According to r2SCAN with half a core hole, an O atom (neighbours Ga at 1.79 Å (which has 4 O), Ga at 1.83 Å (4 O), Zn at 1.96 Å (4 O)) in amorphous GaZnO_x (Ga/Zn = 2/1) (quenched structure 4, no defects, broadening of 1 eV, energy axis shifted so the ZnO peak matches experiment) (remark: such values missed their lab check; a learned potential made the glass) has an O K-edge absorption onset at a cross section of 0.25 Mb of 533.20 eV, a centre of gravity of the oxygen K-edge X-ray absorption spectrum over 528–548 eV of 539.45 eV, a position of the 1st of 2 absorption peaks at the O K edge of 537.3 eV and an energy of the 2nd of 2 peaks in the O K-edge XANES of 542.8 eV.
According to r2SCAN with a full core hole, an O atom (neighbours Ga at 1.84 Å (which has 4 O), Ga at 1.97 Å (5 O), Zn at 2.03 Å (5 O), In at 2.64 Å (5 O); 2.25 Å from the defect) at an O vacancy (charge +2; the missing O was bonded to 1 In and 2 Ga; nearest metals Ga at 2.0 Å, In at 2.6 Å, Zn at 2.8 Å, Ga at 2.8 Å and Ga at 3.2 Å) in low-density amorphous InGaZnO4 (5.24 g/cm³) (1 eV line broadening, absolute energy scale set by the measured peak of ZnO) (remark: such values missed their lab check; a learned potential made the glass; includes a lasting rearrangement of the glass) has an O K-edge absorption onset at a cross section of 0.25 Mb of 532.25 eV, a centre of gravity of the oxygen K-edge X-ray absorption spectrum over 528–548 eV of 538.74 eV, a position of the 1st of 2 absorption peaks at the O K edge of 534.1 eV and an energy of the 2nd of 2 peaks in the O K-edge XANES of 539.9 eV.
According to LAK with a full core hole on r2SCAN geometries, an O atom (neighbours Zn at 1.86 Å (which has 3 O), Zn at 1.95 Å (4 O), Zn at 1.96 Å (4 O), Zn at 2.08 Å (4 O)) in amorphous GaZnO_x (Ga/Zn = 1/2) (quenched structure 6, no defects, broadening of 1 eV, energy axis shifted so the ZnO peak matches experiment) (remark: such values missed their lab check; a learned potential made the glass) has an O K-edge absorption onset at a cross section of 0.25 Mb of 532.03 eV, a centre of gravity of the oxygen K-edge X-ray absorption spectrum over 528–548 eV of 538.60 eV, a position of the 1st of 3 absorption peaks at the O K edge of 535.2 eV, an energy of the 2nd of 3 peaks in the O K-edge XANES of 541.5 eV and an oxygen K-edge NEXAFS peak position (3rd peak out of 3) of 544.7 eV.
According to r2SCAN with a full core hole, an O atom (neighbours Zn at 2.07 Å (which has 4 O), In at 2.14 Å (6 O), In at 2.18 Å (5 O), In at 2.25 Å (5 O)) in amorphous InZnO_x (In/Zn = 2/1) (quenched structure 3, no defects, broadening of 1 eV, energy axis shifted so the ZnO peak matches experiment) (remark: such values missed their lab check; a learned potential made the glass) has an O K-edge absorption onset at a cross section of 0.25 Mb of 531.55 eV, a centre of gravity of the oxygen K-edge X-ray absorption spectrum over 528–548 eV of 538.47 eV, a position of the 1st of 3 absorption peaks at the O K edge of 533.5 eV, an energy of the 2nd of 3 peaks in the O K-edge XANES of 540.3 eV and an oxygen K-edge NEXAFS peak position (3rd peak out of 3) of 544.3 eV.
According to r2SCAN with a full core hole, the mean spectrum of 8 random O atoms in amorphous mixed oxide of indium, gallium and zinc in the atomic proportions 1:1:2 (quenched structure 6, no defects, broadening of 1 eV, energy axis shifted so the ZnO peak matches experiment) (remark: such values missed their lab check; a learned potential made the glass) has an O K-edge absorption onset at a cross section of 0.25 Mb of 531.98 eV, a centre of gravity of the oxygen K-edge X-ray absorption spectrum over 528–548 eV of 538.60 eV and an energy position E_max of the only O K-edge XAS maximum of 534.2 eV.
According to r2SCAN with half a core hole, an O atom (neighbours Zn at 1.90 Å (which has 3 O), Zn at 1.95 Å (4 O), Zn at 1.98 Å (4 O), Zn at 2.09 Å (4 O); 2.61 Å from the defect) at an O vacancy (charge +2; the missing O was bonded to 2 In and 2 Zn; nearest metals Zn at 2.1 Å, In at 2.2 Å, In at 2.6 Å, Zn at 2.8 Å and Zn at 3.1 Å) in amorphous mixed oxide of indium, gallium and zinc in the atomic proportions 5:1:6 (1 eV line broadening, absolute energy scale set by the measured peak of ZnO) (remark: such values missed their lab check; a learned potential made the glass) has an O K-edge absorption onset at a cross section of 0.25 Mb of 531.97 eV, a centre of gravity of the oxygen K-edge X-ray absorption spectrum over 528–548 eV of 538.65 eV, a position of the 1st of 2 absorption peaks at the O K edge of 535.6 eV and an energy of the 2nd of 2 peaks in the O K-edge XANES of 538.8 eV.
According to r2SCAN with a full core hole, an O atom (neighbours Ga at 1.88 Å (which has 5 O), In at 2.06 Å (6 O), In at 2.17 Å (6 O); 3.12 Å from the defect) at an O vacancy (charge 0; the missing O was bonded to 3 Ga; nearest metals Ga at 1.5 Å, Ga at 1.5 Å, Ga at 2.4 Å, Ga at 3.0 Å and Ga at 3.0 Å) in amorphous In-Ga oxide (In:Ga = 1:2) (1 eV broadening, energy scale calibrated to ZnO's measured peak) (remark: such values missed their lab check; a learned potential made the glass) has an O K-edge absorption onset at a cross section of 0.25 Mb of 531.38 eV, a centre of gravity of the oxygen K-edge X-ray absorption spectrum over 528–548 eV of 538.80 eV, a position of the 1st of 5 absorption peaks at the O K edge of 532.6 eV, an energy of the 2nd of 5 peaks in the O K-edge XANES of 534.4 eV, an oxygen K-edge NEXAFS peak position (3rd peak out of 5) of 537.1 eV and an oxygen K-edge absorption peak energy (4th of 5 peaks) of 540.7 eV.
At the r2SCAN with a full core hole level, an O atom (neighbours Ga at 1.88 Å (which has 4 O), Zn at 1.91 Å (4 O), Zn at 2.04 Å (5 O), Zn at 2.12 Å (5 O)) in amorphous Ga-Zn oxide (Ga:Zn = 1:5) (defect-free, quenched sample 3, 1 eV broadening, energy scale calibrated to ZnO's measured peak) (remark: such values missed their lab check; a learned potential made the glass) shows an O K-edge absorption onset at a cross section of 0.25 Mb of 532.34 eV, a centre of gravity of the oxygen K-edge X-ray absorption spectrum over 528–548 eV of 538.68 eV and an energy position E_max of the only O K-edge XAS maximum of 535.4 eV.
At the LAK with a full core hole on r2SCAN geometries level, an O atom (neighbours Ga at 1.86 Å (which has 4 O), Ga at 1.92 Å (5 O), In at 2.09 Å (5 O)) in amorphous mixed oxide of indium, gallium and zinc in the atomic proportions 1:4:1 (quenched structure 2, no defects, broadening of 1 eV, energy axis shifted so the ZnO peak matches experiment) (remark: such values missed their lab check; a learned potential made the glass) shows an O K-edge absorption onset at a cross section of 0.25 Mb of 532.54 eV, a centre of gravity of the oxygen K-edge X-ray absorption spectrum over 528–548 eV of 538.62 eV, a position of the 1st of 2 absorption peaks at the O K edge of 533.6 eV and an energy of the 2nd of 2 peaks in the O K-edge XANES of 536.6 eV.
According to r2SCAN with a full core hole, an O atom (neighbours Zn at 1.92 Å (which has 4 O), Zn at 1.95 Å (4 O), In at 2.09 Å (6 O); 3.96 Å from the defect) at an O vacancy (charge 0; the missing O was bonded to 2 In and 2 Zn; nearest metals In at 1.5 Å, Zn at 1.9 Å, In at 2.6 Å, Zn at 3.0 Å and Zn at 3.0 Å) in amorphous In-Zn oxide (In:Zn = 1:2) (1 eV broadening, energy scale calibrated to ZnO's measured peak) (remark: such values missed their lab check; a learned potential made the glass) has an O K-edge absorption onset at a cross section of 0.25 Mb of 531.25 eV, a centre of gravity of the oxygen K-edge X-ray absorption spectrum over 528–548 eV of 538.61 eV, a position of the 1st of 3 absorption peaks at the O K edge of 532.8 eV, an energy of the 2nd of 3 peaks in the O K-edge XANES of 537.6 eV and an oxygen K-edge NEXAFS peak position (3rd peak out of 3) of 543.8 eV.
At the r2SCAN with a full core hole level, an O atom (neighbours Ga at 1.83 Å (which has 4 O), Ga at 1.84 Å (4 O), Zn at 1.99 Å (4 O)) in amorphous mixed oxide of indium, gallium and zinc in the atomic proportions 1:3:6 (quenched structure 7, no defects, broadening of 1 eV, energy axis shifted so the ZnO peak matches experiment) (remark: such values missed their lab check; a learned potential made the glass) shows an O K-edge absorption onset at a cross section of 0.25 Mb of 532.59 eV, a centre of gravity of the oxygen K-edge X-ray absorption spectrum over 528–548 eV of 538.89 eV, a position of the 1st of 2 absorption peaks at the O K edge of 535.1 eV and an energy of the 2nd of 2 peaks in the O K-edge XANES of 538.4 eV.
At the r2SCAN with a full core hole level, an O atom (neighbours Ga at 1.84 Å (which has 4 O), Zn at 1.87 Å (3 O), Zn at 1.91 Å (4 O); 3.33 Å from the defect) at an O vacancy (charge 0; the missing O was bonded to 2 In and 1 Zn; nearest metals In at 1.9 Å, Zn at 2.3 Å, Zn at 2.6 Å, In at 2.7 Å and Zn at 3.2 Å) in amorphous mixed oxide of indium, gallium and zinc in the atomic proportions 2:1:2 (1 eV line broadening, absolute energy scale set by the measured peak of ZnO) (remark: such values missed their lab check; a learned potential made the glass; it may ionize in a larger cell) shows an O K-edge absorption onset at a cross section of 0.25 Mb of 532.12 eV, a centre of gravity of the oxygen K-edge X-ray absorption spectrum over 528–548 eV of 538.92 eV, a position of the 1st of 5 absorption peaks at the O K edge of 534.1 eV, an energy of the 2nd of 5 peaks in the O K-edge XANES of 535.7 eV, an oxygen K-edge NEXAFS peak position (3rd peak out of 5) of 537.7 eV and an oxygen K-edge absorption peak energy (4th of 5 peaks) of 540.0 eV.
At the LAK with a full core hole on r2SCAN geometries level, an O atom (neighbours Zn at 1.88 Å (which has 3 O), Zn at 1.99 Å (4 O), In at 2.22 Å (5 O), In at 2.39 Å (6 O); 2.98 Å from the defect) at an O vacancy (charge +2; the missing O was bonded to 1 Ga and 2 Zn; nearest metals Zn at 2.1 Å, Zn at 2.3 Å, Ga at 2.9 Å, Zn at 3.1 Å and Zn at 3.2 Å) in amorphous In-Ga-Zn oxide (In:Ga:Zn = 1:1:4) (1 eV broadening, energy scale calibrated to ZnO's measured peak) (remark: such values missed their lab check; a learned potential made the glass) shows an O K-edge absorption onset at a cross section of 0.25 Mb of 531.54 eV, a centre of gravity of the oxygen K-edge X-ray absorption spectrum over 528–548 eV of 538.08 eV, a position of the 1st of 3 absorption peaks at the O K edge of 533.4 eV, an energy of the 2nd of 3 peaks in the O K-edge XANES of 537.5 eV and an oxygen K-edge NEXAFS peak position (3rd peak out of 3) of 545.2 eV.
According to r2SCAN with half a core hole, an O atom (neighbours Ga at 1.89 Å (which has 4 O), Ga at 1.90 Å (4 O), Ga at 2.02 Å (4 O); 1.98 Å from the defect) at an O vacancy (charge 0; the missing O was bonded to 3 Ga; nearest metals Ga at 1.5 Å, Ga at 1.7 Å, Ga at 1.9 Å, Ga at 3.6 Å and Ga at 3.6 Å) in amorphous In-Ga oxide (In:Ga = 1:5) (1 eV broadening, energy scale calibrated to ZnO's measured peak) (remark: such values missed their lab check; a learned potential made the glass) has an O K-edge absorption onset at a cross section of 0.25 Mb of 531.60 eV, a centre of gravity of the oxygen K-edge X-ray absorption spectrum over 528–548 eV of 539.16 eV, a position of the 1st of 5 absorption peaks at the O K edge of 532.9 eV, an energy of the 2nd of 5 peaks in the O K-edge XANES of 534.5 eV, an oxygen K-edge NEXAFS peak position (3rd peak out of 5) of 537.8 eV and an oxygen K-edge absorption peak energy (4th of 5 peaks) of 540.0 eV.
At the LAK with a full core hole on r2SCAN geometries level, an O atom (of a hydroxyl; neighbours Ga at 1.88 Å (which has 5 O), In at 2.21 Å (6 O); H at 0.971 Å; 0.97 Å from the defect) at interstitial H (charge +1; as a hydroxyl; nearest metals Ga at 2.4 Å, In at 2.4 Å, Zn at 2.5 Å, Ga at 2.6 Å and Ga at 2.9 Å) in amorphous mixed oxide of indium, gallium and zinc in the atomic proportions 2:3:1 (1 eV line broadening, absolute energy scale set by the measured peak of ZnO) (remark: such values missed their lab check; a learned potential made the glass) shows an O K-edge absorption onset at a cross section of 0.25 Mb of 533.78 eV, a centre of gravity of the oxygen K-edge X-ray absorption spectrum over 528–548 eV of 539.40 eV, a position of the 1st of 3 absorption peaks at the O K edge of 536.4 eV, an energy of the 2nd of 3 peaks in the O K-edge XANES of 539.4 eV and an oxygen K-edge NEXAFS peak position (3rd peak out of 3) of 543.4 eV.
At the r2SCAN with half a core hole level, an O atom (neighbours Ga at 1.85 Å (which has 4 O), In at 2.15 Å (6 O), In at 2.20 Å (5 O)) in amorphous In-Ga-Zn oxide (In:Ga:Zn = 5:1:3) (defect-free, quenched sample 5, 1 eV broadening, energy scale calibrated to ZnO's measured peak) (remark: such values missed their lab check; a learned potential made the glass) shows an O K-edge absorption onset at a cross section of 0.25 Mb of 531.43 eV, a centre of gravity of the oxygen K-edge X-ray absorption spectrum over 528–548 eV of 538.41 eV, a position of the 1st of 2 absorption peaks at the O K edge of 533.6 eV and an energy of the 2nd of 2 peaks in the O K-edge XANES of 536.9 eV.